With PBEsol, we obtain for tetragonal Ti2CaBaO6 (P4/mmm) (P4/mmm order with 33% unlike pairs) an energy relative to the Fm-3m ordering of -15.20 meV atom⁻¹.

With PBE, we obtain for monoclinic TiZr2N3 (C2/m) a heat of formation of -1.71 eV/atom.

With PBEsol, we obtain for CsCdBr3 (P63/mmc) (+0.5% uniaxial strain along [0001]) a mean lateral strain ε_lat of -0.083 %.

With PET-OMat-S (machine-learned potential), we obtain for orthorhombic AlGaInP3 (Imm2) a bulk modulus B of 72 GPa.